DFT results

Q: What does MACE-MPA-0 (machine-learned potential) give for the indium iron tantalum oxide InFeTa$_{2}$O$_{8}$ (Cm, No. 8)?
A: The speed of sound (shear waves, polycrystal) is 2.759 km s⁻¹ and the Debye temperature (elastic) is 383.4 K.

Q: What does hybrid DFT (HSE06) give for CaCu3Si3GeO12 (R-3)?
A: The speed of sound (shear waves, polycrystal) is 5.579 km s⁻¹ and the Debye temperature (elastic) is 899.0 K.

Task: estimate the PET-OMAD-S (machine-learned potential) result for SnGe$_{2}$Si$_{2}$C (Cm, No. 8).
Answer: speed of sound (shear waves, polycrystal) 2.905 km s⁻¹ and Debye temperature (elastic) 363.4 K

Task: estimate the DFT (r2SCAN) result for Mg2Cd4S4TeSe (Cm).
Answer: speed of sound (shear waves, polycrystal) 1.982 km s⁻¹ and Debye temperature (elastic) 222.7 K

Q: What does EAM (force field) give for the Cu-Ni-Ag-Al compound CuNi$_{5}$Ag$_{6}$Al$_{4}$ (Fmm2, No. 42)?
A: The speed of sound (shear waves, polycrystal) is 2.065 km s⁻¹ and the Debye temperature (elastic) is 280.1 K.

Task: estimate the PET-OMat-S (machine-learned potential) result for the iron cobalt nickel germanide Fe$_{2}$CoNiGe$_{8}$ (Immm, No. 71).
Answer: speed of sound (shear waves, polycrystal) 2.808 km s⁻¹ and Debye temperature (elastic) 361.8 K

Task: estimate the PET-OMat-S (machine-learned potential) result for Ti3RhCo2Ir6 (P2/m).
Answer: speed of sound (shear waves, polycrystal) 3.064 km s⁻¹ and Debye temperature (elastic) 422.0 K

Q: What does DFT (r2SCAN) give for the La-Pd-Rh compound La$_{4}$PdRh$_{3}$ (Cm, No. 8)?
A: The speed of sound (shear waves, polycrystal) is 1.494 km s⁻¹ and the Debye temperature (elastic) is 174.1 K.

Q: What does Stillinger-Weber (force field) give for Zn$_{5}$CdS$_{2}$SeTe$_{3}$ (Cm, No. 8)?
A: The speed of sound (shear waves, polycrystal) is 2.456 km s⁻¹ and the Debye temperature (elastic) is 278.4 K.

Task: estimate the PET-OMat-S (machine-learned potential) result for TiV$_{3}$C$_{2}$AsP (Cm, No. 8).
Answer: speed of sound (shear waves, polycrystal) 4.489 km s⁻¹ and Debye temperature (elastic) 650.0 K

Task: estimate the DFT (r2SCAN) result for Ba$_{3}$Ca$_{3}$As$_{4}$P$_{2}$ (R32, No. 155).
Answer: speed of sound (shear waves, polycrystal) 2.557 km s⁻¹ and Debye temperature (elastic) 269.8 K

Q: What does hybrid DFT (HSE06) give for the lanthanum cobalt antimonide La$_{4}$CoSb$_{2}$ (Cmmm, No. 65)?
A: The speed of sound (shear waves, polycrystal) is 1.451 km s⁻¹ and the Debye temperature (elastic) is 157.3 K.

Task: estimate the MACE-MPA-0 (machine-learned potential) result for Y$_{3}$LuN$_{2}$Bi$_{2}$ (Imma, No. 74).
Answer: speed of sound (shear waves, polycrystal) 1.996 km s⁻¹ and Debye temperature (elastic) 233.5 K

Task: estimate the SevenNet-0 (machine-learned potential) result for Zn$_{3}$CdGe$_{4}$N$_{8}$ (P1, No. 1).
Answer: speed of sound (shear waves, polycrystal) 3.524 km s⁻¹ and Debye temperature (elastic) 508.5 K

Q: What does DFT-PBEsol give for NaAgZnSnS$_{4}$ (I-4, No. 82)?
A: The speed of sound (shear waves, polycrystal) is 1.933 km s⁻¹ and the Debye temperature (elastic) is 227.4 K.

Task: estimate the DFT-PBEsol result for Ni6Pd2Sn3Sb (Pmm2).
Answer: speed of sound (shear waves, polycrystal) 2.251 km s⁻¹ and Debye temperature (elastic) 300.4 K